DFT results

HSE06 predicts that Cr on B's site in Al7BN8 (Cm) (an ordered alloy) has a shortest Cr–N bond length, q = -2 of 2.15 angstrom and an off-centre displacement of the Cr atom at charge -2 of 0.08 angstrom.